Compound & Space group & Method & E$_{f}$ [eV atom⁻¹] \\
\hline
HfMgTa & Cmme & r2SCAN & 0.08 \\